Simulation summary

* wurtzite boron monophosphide (No. 186): DFT-r2SCAN highest Γ-point phonon frequency of the simulation cell 815.8 1/cm
* Ni<sub>2</sub>Ta (No. 63), in the TaPt<sub>2</sub> lattice: MACE-MPA-0 (machine-learned potential) highest Γ-point phonon frequency of the simulation cell 170.1 1/cm
* Ag<sub>4</sub>LaTe<sub>8</sub>Y<sub>3</sub> (No. 1): DFT-HSE06 highest Γ-point phonon frequency of the simulation cell 183.1 1/cm, mixing energy relative to YAgTe<sub>2</sub> and LaAgTe<sub>2</sub> in the P212121 structure 3.229 meV atom⁻¹
* CoMg<sub>2</sub>O<sub>6</sub>Sr<sub>3</sub> (No. 5): DFT-PBEsol highest Γ-point phonon frequency of the simulation cell 647.6 1/cm, largest local magnetic moment (spin contribution) 2.259 Bohr magnetons, mixing energy relative to SrMgO<sub>2</sub> and SrCoO<sub>2</sub> in the P3121 structure 22.33 meV atom⁻¹
* beta-mercury(II) sulfide (No. 216): DFT-PBEsol highest Γ-point phonon frequency of the simulation cell 270.9 1/cm
* SrHfNbVO8 (Cm): DFT-r2SCAN highest Γ-point phonon frequency of the simulation cell 951.2 1/cm, mixing energy relative to SrHfV<sub>2</sub>O<sub>8</sub> and SrHfNb<sub>2</sub>O<sub>8</sub> in the C2/m structure 5.430 meV atom⁻¹
* BrILa<sub>2</sub>O<sub>2</sub> (No. 99): SevenNet-l3i5+D3(BJ) (machine-learned potential) highest Γ-point phonon frequency of the simulation cell 511.0 1/cm
* Br<sub>5</sub>Cs<sub>2</sub>ISn<sub>2</sub> (No. 38): DFT (LDA) highest Γ-point phonon frequency of the simulation cell 152.9 1/cm